{"formula": "zinc-blende GaAs", "sg": "F-43m", "case": "Ti on Ga's site, net spin 0 μB at charge +1 and 1 μB at charge 0", "xc": "HSE06", "remark": "such energies were too low in their lab check", "vertical emission energy if radiative (electron capture at charge +1) [eV]": 0.93, "vertical photoionization energy (electron release from charge 0) [eV]": 1.19, "vertical emission energy if radiative (hole capture at charge 0) [eV]": 0.16, "vertical photoionization energy (hole release from charge +1) [eV]": 0.42}
{"formula": "an extra Ru atom in amorphous Zn2SiO4", "case": "charge 0, mean over cells", "xc": "PBEsol on r²SCAN geometries", "remark": "not checked against measurements; a learned potential made the glass; charge or spin leaves the guest in some cells; may be too low, as a lower state was found", "barrier to migrate 10 Å from its lowest site [eV]": 2.61}
{"formula": "Y2Mo3Si4", "sg": "P21/c, #14", "case": "r2SCAN-optimized geometry with lattice parameters c < a < b", "xc": "HSE06 + Boltzmann transport with a constant mean free path", "remark": "not checked against measurements", "transverse orbital magnetoresistance Δρ/ρ (averaged over three axes, with field times mean free path at 100 T nm) [%]": 4.6, "transverse orbital magnetoresistance Δρ/ρ (averaged over three axes, with field times mean free path at 1000 T nm) [%]": 130, "longitudinal orbital magnetoresistance Δρ/ρ (averaged over three axes, with field times mean free path at 100 T nm) [%]": 2.7, "longitudinal orbital magnetoresistance Δρ/ρ (averaged over three axes, with field times mean free path at 1000 T nm) [%]": 34}
{"formula": "an adlayer of atomic Br on Al-terminated Al3Ta(110)", "case": "1.4 nm² cell", "xc": "rev-vdW-DF2", "remark": "the surface itself rearranges; lies above a mixture of thinner and denser layers in rev-vdW-DF2", "work function (7.2 per nm²) [eV]": 5.25, "mean Bader charge per adsorbate (7.2 per nm²) [e]": -0.76}
{"formula": "product complex of the gas-phase ligand exchange MoCl4 + Al(N(CH3)2)3 → Mo(N(CH3)2)Cl3 + Al(N(CH3)2)2Cl", "case": "triplet state", "xc": "ωB97X-D3(BJ)", "entropy at 298 K and 1 bar relative to the separated reactants [J/(mol K)]": -204.0, "Mo-N distance (additional bond between the two reactants) [Å]": 2.25, "Mo-N Mayer bond order (additional bond between the two reactants)": 0.50, "total Hirshfeld charge on the first reactant's atoms [e]": -0.17, "net spin population on the first reactant's atoms": 1.89}
{"formula": "the gas-phase ion-pair formation e⁻ + As(NMe2)2 → As(NMe2)⁺ + NMe2⁻ + e⁻", "xc": "CCSD(T)//ωB97X-D3(BJ)", "remark": "not checked against measurements", "thermochemical threshold energy at 0 K [eV]": 8.66}
{"formula": "GaMe3 adsorbed on bare α-Al2O3(0001)", "case": "coverage 0.73 per nm², reacted: split into GaCH3 (on O) and 2 × CH3 (on Al), 2 Ga-C bonds opened", "xc": "r²SCAN+rVV10", "remark": "not checked against measurements; other products may be lower", "reactive adsorption energy from the gas (negative if exothermic) [eV]": -3.02}
{"formula": "PtAl", "sg": "P213", "case": "0.2 at.% excess Pt", "xc": "r²SCAN + transition-state theory with r²SCAN vibrations", "remark": "this method missed its lab check on diffusion in compounds; a lower path may exist", "Arrhenius activation energy at 300 °C of the net-transport (not tracer) diffusivity of Al [eV]": 1.87, "log10 of the net-transport (not tracer) diffusivity of Al in cm²/s at 100 °C": -28.0, "log10 of the net-transport (not tracer) diffusivity of Al in cm²/s at 300 °C": -19.3, "log10 of the net-transport (not tracer) diffusivity of Al in cm²/s at 400 °C": -16.8, "prefactor of the net-transport (not tracer) diffusivity of Al [cm²/s]": 0.002, "activation volume of the net-transport (not tracer) diffusivity of Al [atomic volumes]": 0.83}
{"formula": "amorphous In-Ga-Zn oxide (In:Ga:Zn = 2:2:1)", "case": "O atom (neighbours Ga at 1.81 Å (which has 4 O), Ga at 1.92 Å (5 O), In at 2.18 Å (6 O)), defect-free, quenched sample 1", "xc": "r²SCAN ΔSCF", "remark": "not checked against measurements; a learned potential made the glass", "core-level O 1s binding-energy shift (relative to its element's mean in the defect-free film) [eV]": 0.23}
{"formula": "InCl3 on a clean germanium (100) surface, p(2×2) reconstruction with asymmetric (buckled) dimers", "case": "molecular adsorption, coverage 0.78 nm⁻²", "xc": "r²SCAN+rVV10", "remark": "partly dissociated, with a bond stretched by over 18%; at best metastable, as a reacted form is lower in r2SCAN+rVV10", "deformation energy of the surface [eV]": 0.70, "deformation energy of the adsorbate [eV]": 2.19, "interaction energy of the deformed adsorbate and surface [eV]": -5.65, "nonlocal dispersion term of the adsorption energy [eV]": -0.34, "zero-point energy change on adsorption [eV]": 0.01, "highest harmonic wavenumber of the adsorbate [cm-1]": 372}
{"formula": "gas-phase reaction ZnCl(OtBu) → ZnCl(OH) + Me2C=CH2", "xc": "transition-state theory on PBE0-D3(BJ)", "remark": "not checked against measurements", "log10 of the high-pressure rate constant in s⁻¹ (200 °C)": -12.5, "log10 of the high-pressure rate constant in s⁻¹ (300 °C)": -7.8, "log10 of the high-pressure rate constant in s⁻¹ (400 °C)": -4.6}
{"formula": "B adatom overlayer on Ni(111)", "case": "0.85 nm² surface supercell", "xc": "RPBE//rev-vdW-DF2", "remark": "not checked against measurements; the surface itself rearranges", "mean formation energy per adsorbate (7.1 per nm², against BH3(g) and H2(g)) [eV]": -1.13}
{"formula": "one extra Mg atom in carbon-doped silicon oxide (SiCOH) with a 1:3 methyl-to-Si ratio", "case": "charge +2, Fermi level at the gap centre, ⟨lowest-energy site⟩ averaged over the simulation cells", "xc": "HSE06 on r²SCAN geometries", "remark": "not checked against measurements; the glass is a bond-switching model", "solution energy (against a free Mg atom) [eV]": -1.42}
{"formula": "a-InGaZnO (In:Ga:Zn = 1:3:2)", "case": "Ga atom (bonded to 4 O; 3.86 Å from the defect) at an O vacancy holding one H (charge +1; as H on metal; the missing O was bonded to 2 Ga and 1 Zn; nearest metals Ga at 1.7 Å, Zn at 1.9 Å, Ga at 2.1 Å, Ga at 2.9 Å and In at 3.5 Å)", "xc": "LAK on r²SCAN geometries", "remark": "such values missed their lab check; a learned potential made the glass", "quadrupole coupling C_Q of ⁷¹Ga [MHz]": 11.0}
{"formula": "a-InGaZnO (In:Ga:Zn = 2:1:1)", "case": "In atom (bonded to 6 O; 3.68 Å from the defect) at an O vacancy (charge +2; the missing O was bonded to 2 In, 1 Ga and 1 Zn; nearest metals Zn at 2.2 Å, Ga at 2.4 Å, In at 2.4 Å, In at 2.6 Å and Zn at 3.5 Å)", "xc": "r²SCAN", "remark": "such values missed their lab check, which had only other elements; a learned potential made the glass", "quadrupole coupling C_Q of ¹¹⁵In [MHz]": 175, "field-gradient asymmetry η": 0.76}
{"formula": "HfCl4 adsorbed on fluorinated wurtzite ZnO(10-10), with 11.9 F per nm²", "case": "coverage 0.75 per nm², intact", "xc": "r²SCAN+rVV10", "remark": "the surface is metastable, as it has a lower form; at best metastable, as a reacted form is lower in r2SCAN+rVV10; a bond of the surface opens", "shortest bond from adsorbate Cl to surface Zn [Å]": 2.41, "shortest bond from adsorbate Hf to surface F [Å]": 2.09, "shortest bond from adsorbate Hf to surface O [Å]": 2.08, "largest change in Hf-Cl bond length on adsorption [Å]": 0.373}
{"formula": "a-In-Ga-O (cation ratio In:Ga = 3:1)", "case": "O atom (of a hydroxyl; neighbours Ga at 2.03 Å (which has 6 O), In at 2.29 Å (6 O), In at 2.32 Å (4 O); H at 0.966 Å; 0.97 Å from the defect) at interstitial H (charge -1; as a hydroxyl; nearest metals In at 2.6 Å, Ga at 2.6 Å, In at 2.8 Å, In at 2.8 Å and In at 3.1 Å)", "xc": "HSE06 on r²SCAN geometries", "remark": "such values missed their lab check; a learned potential made the glass; it may ionize in a larger cell; metals trap two of the electrons, and in HSE06 such forms are almost never as stable as charge +1; includes a lasting rearrangement of the glass", "quadrupole coupling C_Q of ¹⁷O [MHz]": -6.87, "field-gradient asymmetry η": 0.21}
{"formula": "gaseous Bi(NMe2)2", "xc": "PBE0-D3(BJ)", "dipole moment [D]": 0.73, "HOMO energy [eV]": -4.76, "calculated HOMO-LUMO gap [eV]": 2.59, "zero-point energy [kJ/mol]": 425.3, "standard entropy at 298 K [J/(mol K)]": 442, "harmonic wavenumber of the strongest infrared band [cm-1]": 2949}
{"formula": "Si(100)-(2×1), with one H on each dimer atom", "case": "etch step (*Si)2(*SiH)SiH + H2O2(g) → (*Si)2SiH(OH) + *SiH(OH) (H2O2 breaking the Si-Si dimer bond; biaxially strained by +2%), 1.23 nm² cell", "xc": "r²SCAN+rVV10", "length of the new Si-O bond in the product (shorter of two) [Å]": 1.63, "length of the new Si-O bond in the product (longer of two) [Å]": 1.68}
{"formula": "the gas-phase oxidative addition RhCl(CO) + H2O → RhH(OH)Cl(CO)", "xc": "transition-state theory with Eckart tunneling on PBE0-D3(BJ)//ωB97X-D3(BJ)", "remark": "the same calculation in ωB97M-V missed its lab check on rates; needs a change of spin, so may be far slower; may be far slower at low pressure", "log10 of the rate constant in cm³ molecule⁻¹ s⁻¹ (100 °C, singlet path, high-pressure limit)": -19.4, "log10 of the rate constant in cm³ molecule⁻¹ s⁻¹ (200 °C, singlet path, high-pressure limit)": -18.0, "log10 of the rate constant in cm³ molecule⁻¹ s⁻¹ (300 °C, singlet path, high-pressure limit)": -17.0, "log10 of the rate constant in cm³ molecule⁻¹ s⁻¹ (400 °C, singlet path, high-pressure limit)": -16.3}
{"formula": "ruthenium aluminide", "sg": "Pm-3m, #221", "case": "Fe on Ru's site at the antiphase boundary on (110), fault vector 1/2[1-11], slid laterally off the ideal configuration", "xc": "PBEsol on r²SCAN geometries", "remark": "not checked against measurements; this method finds another magnetic state", "segregation energy (on the site nearest the fault plane, negative if bound) [eV]": 0.021, "segregation energy (on the lowest site near the fault, negative if bound) [eV]": -0.020}
{"formula": "elementary step N(CH3)3* + * → CH3N(CH2)CH3* + H* on Rh(111)", "xc": "harmonic transition-state theory on optB88-vdW//rev-vdW-DF2", "remark": "the same calculation in rev-vdW-DF2 missed its lab check on barriers", "log10 of the forward rate constant in s⁻¹ (200 °C)": 5.6, "log10 of the forward rate constant in s⁻¹ (300 °C)": 6.8, "log10 of the forward rate constant in s⁻¹ (400 °C)": 7.7, "log10 of the backward rate constant in s⁻¹ (300 °C, per site at unit coverages)": 5.4, "log10 of the reaction probability per collision from the gas (300 °C)": 0.0}
{"formula": "MgO", "sg": "Fm-3m", "case": "Pt on Mg's site, charge +2", "xc": "PBEsol", "on-site force constant of Pt (in any direction) [eV/Å²]": 43.3}
{"formula": "dinickel silicide", "sg": "Pnma, #62", "case": "Si-on-Ni antisite, Wyckoff multiplicity 4, site symmetry .m., lowest-energy configuration found", "xc": "RPBE + dilute-defect thermodynamics with r²SCAN vibrations", "remark": "not checked against measurements", "log10 of the equilibrium concentration per lattice site at 400 °C (stoichiometric crystal)": -15.5, "log10 of the equilibrium concentration per lattice site at 400 °C (0.2 at.% excess Ni)": -19.4, "log10 of the equilibrium concentration per lattice site at 400 °C (0.2 at.% excess Si)": -3.9}
{"formula": "aqueous conversion of [Pb(NH3)2(H2O)2]²⁺ (distorted seesaw, singlet) to [Pb(NH3)2(H2O)]²⁺ (trigonal pyramidal, singlet)", "case": "water gained or lost referenced to the liquid", "xc": "PBE0-D3(BJ)/SMD//B3LYP-D4 with no outer waters", "remark": "not checked against measurements", "standard Gibbs energy change at 25 °C [kJ/mol]": 1.8}
{"formula": "monoclinic Hf0.5Zr0.5O2 (P21/c) alloyed with Ga and V at 9.38% and 9.38% of the metal sites, respectively", "case": "zero stress, one Hf13Zr13Ga3V3O64 special quasirandom structure (SQS)", "xc": "r²SCAN+rVV10", "remark": "not checked against measurements", "calculated band gap (counting any defect levels) [eV]": 2.31}
{"formula": "SiMe3Cl adsorbed on amorphous Si2N2O with 1.7 NH2, 3.4 OH and 3.4 NH per nm²", "case": "molecular adsorption, coverage 0.85 nm⁻²", "xc": "r²SCAN+rVV10", "remark": "one small patch, and a learned potential made the glass; the surface is metastable, as it has a lower form", "deformation energy of the surface [eV]": 0.03, "deformation energy of the adsorbate [eV]": 0.02, "interaction energy of the deformed adsorbate and surface [eV]": -0.63, "nonlocal dispersion term of the adsorption energy [eV]": -0.31}
{"formula": "wurtzite aluminum nitride", "case": "interstitial O, charge -1, spin 1/2, about Cs symmetry, nucleus: Al with 4 N at 1.77 to 1.91 Å, 1.77 Å from the atom with the most spin", "xc": "r²SCAN on HSE06 geometries", "remark": "this charge is never the stable one", "net spin on the atom (in its Voronoi cell) [electrons]": -0.002}
{"formula": "entrance-channel complex of the gas-phase HfI4 + C6H5OH → Hf(OC6H5)I3 + HI reaction", "case": "singlet; second reactant: a molecular model of a phenolic hydroxyl; surface modeled: an oxidised carbon mask, or a resist", "xc": "ωB97X-D3(BJ)", "Hf-I distance (bond that the reaction breaks) [Å]": 2.71, "Hf-I Mayer bond order (bond that the reaction breaks)": 1.01, "H-O distance (bond that the reaction breaks) [Å]": 0.97, "H-O Mayer bond order (bond that the reaction breaks)": 0.90, "Hf-O distance (bond that the reaction forms) [Å]": 2.35, "Hf-O Mayer bond order (bond that the reaction forms)": 0.30}
{"formula": "a-Si3N4 slab terminated by NH2 (4.3 nm⁻²) and NH (4.3 nm⁻²)", "case": "reaction [C5H9O2]* + Hf(NMe2)4 → NMe2* + [C5H9O2]Hf(NMe2)3 (Hf(NMe2)4 = tetrakis(dimethylamido)hafnium) at a full inhibitor layer of pivalic acid (bound by tBuCOOH + NH2* → C5H9O2* + NH3; 3.4 per nm²), less one molecule per cell,, 1.16 nm² surface unit cell", "xc": "HSE06-D3(BJ)//r²SCAN+rVV10", "remark": "not checked against measurements; from a constrained structure, not a true saddle; its edge-sharing tetrahedra may be unusually reactive; one patch of a glass that a learned potential made; the slab has a lower form", "transition-state energy (relative to the separated reactants) [eV]": 3.03, "activation barrier (from the adsorbed state) [eV]": 3.86}
{"formula": "free-standing (010) slab of polar orthorhombic (Pca21) Hf0.5Zr0.5O2 with 6 cation layers", "case": "polarization along the c axis, alternating Hf/Zr layers, bare surfaces", "xc": "HSE06 on r²SCAN+rVV10 geometries", "remark": "not checked against measurements", "surface energy (mean of both faces) [J/m2]": 1.83, "energy relative to the bulk monoclinic (P21/c) phase [meV per cation]": 571.8, "energy of the crystal that it was cut from relative to the bulk monoclinic (P21/c) phase [meV per cation]": 66.5, "magnitude of the difference between its faces' vacuum levels [eV]": 0.00}
{"formula": "zircon-type ZrSiO4", "case": "N at the O position, charge 0, spin 1/2, about Cs symmetry, nucleus: O with 1 Si at 1.63 Å and 2 Zr at 2.13 to 2.29 Å, 2.86 Å from the atom with the most spin, mean of 2 alike", "xc": "HSE06", "principal ¹⁷O hyperfine value (smallest in size) [MHz]": -0.67, "principal ¹⁷O hyperfine value (middle in size) [MHz]": -0.77, "principal ¹⁷O hyperfine value (largest in size) [MHz]": -5.79, "core-polarization part of the isotropic ¹⁷O hyperfine coupling [MHz]": 1.11}